DFT results

r2SCAN meta-GGA gives Ni$_2$B [I4/mcm, tetragonal] (shear strain of +4.5% between the [001] and [100] directions) a mean distance to the nearest neighbour of 2.079 Å, a shortest distance from B to its first shell of neighbours of 2.079 Å and a longest distance from B to its first shell of neighbours of 2.147 Å.
DFT (PBEsol) predicts that Cd$_2$RaP$_2$ [P$\bar{3}$m1, trigonal] has a mean electron effective mass of 0.07 electron masses.